Calculated properties

With HSE06, we obtain for intermetallic Y₂Pt₂In [P4/mbm, no. 127] (+1.5% biaxial strain in the (001) plane) a computed band gap of 0.0 eV. With r²SCAN+D3(BJ), we obtain for TiNb3S4Se4 [P3m1] a volume of 21 Å³ per atom.